Computed values

| formula | space group | method | density [g/cm³] | energy above competing phases [meV/atom] | cohesive energy [eV/atom] | states at Fermi level [per eV per atom] |
|---|---|---|---|---|---|---|
| CsNbMo₂S₃ | P2₁/m | r²SCAN+rVV10 | 5.12 | 110 | 5.09 | 0.49 |